Relaxed structures from a DFT study of Pd on S's site in free-standing monolayer 2H-WS2

They can include metastable forms and reference structures, such as a clean host or a free molecule. Learned potentials proposed many of the starting structures, and made any amorphous part.

A slab (PdS71W36, charge +1, net moment 1 μB), relaxed in HSE06:
108
Lattice="18.9535 0 0 -9.4768 16.4142 0 0 0 19" pbc="T T F"
S 0.002 1.825 7.745
S 3.162 1.829 7.755
S 6.316 1.829 7.795
S 9.48 1.828 7.802
S 12.636 1.825 7.795
S 15.791 1.834 7.758
S -1.589 4.552 7.758
S 1.586 4.558 7.755
S 4.744 4.563 7.793
S 7.899 4.558 7.805
S 11.053 4.562 7.805
S 14.215 4.562 7.795
S -3.165 7.294 7.795
S 0.002 7.299 7.785
S 3.163 7.29 7.795
S 6.317 7.296 7.805
S 9.479 7.297 7.808
S 12.635 7.292 7.805
S -4.739 10.031 7.802
S -1.581 10.028 7.796
S 1.579 10.032 7.796
S 4.744 10.031 7.802
S 7.899 10.027 7.805
S 11.053 10.031 7.805
S -6.321 12.761 7.795
S -3.162 12.766 7.796
S 0.003 12.768 7.797
S 3.16 12.762 7.796
S 6.319 12.766 7.795
S 9.479 12.765 7.795
S -7.908 15.497 7.758
S -4.733 15.502 7.785
S -1.578 15.501 7.796
S 1.576 15.505 7.796
S 4.738 15.502 7.785
S 7.905 15.494 7.759
W -0.002 0.021 9.298
W 3.142 0.006 9.324
W 15.812 0.009 9.324
W -1.563 2.723 9.297
W 1.568 2.728 9.292
W 4.726 2.737 9.346
W 14.223 2.736 9.347
W -3.15 5.464 9.347
W -0.003 5.454 9.324
W 3.153 5.459 9.346
W -7.899 13.688 9.347
W 7.901 13.685 9.347
W 6.317 0.003 9.35
W 9.475 0.003 9.357
W 12.64 -0.001 9.35
W 7.894 2.732 9.361
W 11.062 2.736 9.361
W 6.318 5.471 9.361
W 9.475 5.472 9.366
W 12.638 5.467 9.362
W -4.738 8.206 9.361
W -1.58 8.198 9.35
W 1.582 8.203 9.35
W 4.734 8.206 9.361
W 7.897 8.204 9.366
W 11.06 8.208 9.366
W -6.32 10.943 9.361
W -3.157 10.943 9.357
W -0.002 10.943 9.355
W 3.159 10.939 9.357
W 6.322 10.947 9.361
W 9.475 10.948 9.362
W -4.745 13.683 9.351
W -1.581 13.676 9.355
W 1.584 13.68 9.355
W 4.741 13.683 9.35
S 3.104 1.818 10.879
S 6.301 1.824 10.911
S 9.48 1.824 10.919
S 12.651 1.82 10.912
S 15.847 1.821 10.881
S -1.547 4.509 10.881
S 1.546 4.514 10.879
S 4.73 4.555 10.912
S 7.894 4.554 10.922
S 11.057 4.558 10.922
S 14.229 4.555 10.912
S -3.153 7.284 10.912
S 0.003 7.276 10.897
S 3.151 7.28 10.911
S 6.311 7.294 10.922
S 9.479 7.297 10.926
S 12.64 7.29 10.923
S -4.735 10.033 10.919
S -1.578 10.022 10.913
S 1.576 10.026 10.913
S 4.74 10.033 10.919
S 7.897 10.032 10.923
S 11.054 10.036 10.923
S -6.324 12.777 10.913
S -3.166 12.771 10.913
S 0.003 12.768 10.913
S 3.164 12.767 10.913
S 6.322 12.781 10.912
S 9.479 12.781 10.913
S -4.754 15.514 10.898
S -1.584 15.501 10.913
S 1.582 15.505 10.913
S 4.758 15.514 10.898
S 7.922 15.549 10.881
S -7.925 15.555 10.882
Pd 0.009 1.83 11.255
